DFT results

## La2Zr2O7 in Fd-3m, +1% uniaxial strain along [111]
PBEsol results
cell parameter a: 10.76 Å
D$_{calc}$: 6.111 g/cm³
average distance from each atom to its closest neighbor: 2.160 Å
distance from lanthanum to the closest atom in its first coordination shell: 2.325 Å
longest La bond length in the first coordination shell: 2.635 Å
average transverse strain: -0.267 %
measured: unstrained La2Zr2O7 (Fd-3m): density 6.05 g/cm³; unstrained La2Zr2O7 (pyrochlore, Fd-3m): a = 10.786 Å (single crystal, X-ray diffraction)

## ZrTiO$_{4}$ in I$\bar{4}$m2, +1% biaxial strain in the (001) plane
rigid-ion Morse (force field) results
atomic volume: 13.1 A^3/atom